3C-SiC (space group F-43m) doped with 1.5×10²¹ cm⁻³ S occupying 3.12% of the C sites, periodic array of neutral dopants, at the undoped r2SCAN lattice, no spin-orbit coupling by TASK on r2SCAN geometries (remark: the same calculation in HSE06 missed its lab check; the mass is rough, as the band is strongly mixed) => optical effective mass of the electrons 0.385 m_e, unscreened plasma energy 3.29 eV
HfS$_2$ (P-3m1) with 5.56% of the S sites occupied by Br (1.7×10²¹ cm⁻³), bulk layered crystal, periodic array of neutral dopants, at the undoped r2SCAN+rVV10 lattice, no spin-orbit coupling by TASK on r2SCAN+rVV10 geometries (remark: the same calculation in HSE06 missed its lab check) => optical effective mass of the electrons 0.771 m_e, unscreened plasma energy 1.72 eV
cubic In$_2$O$_3$ (space group Ia-3) in which Sb replaces 3.12% of the In atoms (9.5×10²⁰ cm⁻³), periodic array of neutral dopants, site beside 6 O, at the undoped r2SCAN lattice, site symmetry -3, no spin-orbit coupling by HSE06 on r2SCAN geometries (remark: this method missed its lab check; another form is close in energy, and other methods may prefer it) => optical effective mass of the electrons 0.426 m_e, unscreened plasma energy 2.49 eV
diamond (Fd-3m) with As on 3.12% of the C sites (5.5×10²¹ cm⁻³), periodic array of neutral dopants, at the undoped r2SCAN lattice, no spin-orbit coupling by r²SCAN (remark: the same calculation in HSE06 missed its lab check) => optical effective mass of the electrons 0.492 m_e, unscreened plasma energy 3.94 eV
Zn$_2$SnO$_4$ (P$_{4122}$) with a 3.12% Ge fraction on the Zn sublattice (7.7×10²⁰ cm⁻³), periodic array of neutral dopants, site beside 6 O, at the undoped r2SCAN lattice, site symmetry 2, no spin-orbit coupling by LAK on r2SCAN geometries (remark: the same calculation in HSE06 missed its lab check; another form is close in energy, and other methods may prefer it) => optical effective mass of the electrons 0.462 m_e, unscreened plasma energy 2.14 eV
heavily chlorine-doped GaN (P63mc, 2.78% of the nitrogen replaced, 1.2×10²¹ dopant atoms/cm³), periodic array of neutral dopants, at the undoped r2SCAN lattice, no spin-orbit coupling by LAK on r2SCAN geometries (remark: the same calculation in HSE06 missed its lab check) => optical effective mass of the electrons 0.636 m_e, unscreened plasma energy 2.30 eV
InSb (space group F-43m) doped with 4.5×10²⁰ cm⁻³ Si occupying 3.12% of the In sublattice, periodic array of neutral dopants, at the undoped r2SCAN+rVV10 lattice, no spin-orbit coupling by TASK on r2SCAN geometries (remark: the same calculation in HSE06 missed its lab check; the sampled k-points may miss some valleys) => optical effective mass of the electrons 0.190 m_e, unscreened plasma energy 1.81 eV